DFT results

Crystal; Symmetry; Case; Theory; Remark; net magnetic moment μ [Bohr magnetons per atom]
MnFe2Ni2; P4/mmm, No. 123; -; GGA-PBEsol; doubtful: it relaxed to a cell whose proportions differ from the given one's by over 8%; 1.06
BaCuCoF6; C2; (100) surface, 8.4 Å film; r²SCAN; -; 0.44